First-principles data

Task: estimate the DFT (r2SCAN) result for Pr3Si2O7Cl3 [P21].
Answer: stiffness coefficient c11 152 GPa, stiffness coefficient c12 62.7 GPa, stiffness coefficient c13 63.2 GPa, stiffness coefficient c22 148 GPa, stiffness coefficient c23 55.4 GPa and stiffness coefficient c33 158 GPa